HfZrO$_4$ (No. 7), La$_{Hf}$ defect, polar orthorhombic phase, Hf and Zr in alternate (001) planes, charge +1, spin 1, about C1 symmetry, nucleus: Zr with 7 O at 2.03 to 2.28 Å, 8.3 Å from the atom with the most spin | r2SCAN on HSE06 geometries (remark: a lower, rearranged state exists; the defect's images may have set the spin's place; the isotropic part lacks core polarization; in a test radical the isotropic part was over 25% off the all-electron value) | axial ⁹¹Zr hyperfine coupling b (A∥ = a + 2b): -2.89 MHz
monoclinic ZrO$_2$, nearest-neighbor Ga$_{Zr}$–N$_{O}$ pair, charge -1, spin 1/2, on the O site with 3 Zr at a mean 2.09 Å, about C1 symmetry, nucleus: Zr with 6 O at 2.04 to 2.27 Å and 1 N at 2.20 Å, 2.2 Å from the atom with the most spin | PBEsol on HSE06 geometries (remark: this charge is never the stable one; the isotropic part lacks core polarization) | axial ⁹¹Zr hyperfine coupling b (A∥ = a + 2b): -0.97 MHz